DFT results

We ran GGA-PBEsol on the (010) surface of SrTiO3 (P21/m) (5.8 Å film) and found that its E<sub>surf</sub> is 0.8 J m-2.